Simulation summary

Crystal  Symmetry  Theory  Spin magnetic moment of Ag [Bohr magnetons]
Cs2AgF4  Cmce  PBE0  0.61